DFT results

Task: estimate the SevenNet-0 (machine-learned potential) result for cubic LiZn2Pt (Fm-3m, no. 225).
Answer: volume 14.3 Å³ per atom